DFT results

Calculations on BiMnVO5 (space group P-1) with GGA-PBEsol yield a cell volume per atom of 14 Å^3/atom.